Within r²SCAN+U, CeAl(BO₃)₂ (R3̄) is found to have a calculated smallest direct gap of 2.03 eV.
Cd4OS3 (Pmn21) was studied in GW (G0W0@r²SCAN), where its calculated smallest direct gap equals 1.95 eV, its quasiparticle renormalization factor Z at the VBM equals 0.75, its CBM quasiparticle weight Z equals 0.80, its calculated Eg (with SOC) equals 1.94 eV and its calculated spin-orbit-corrected direct band-gap energy equals 1.94 eV.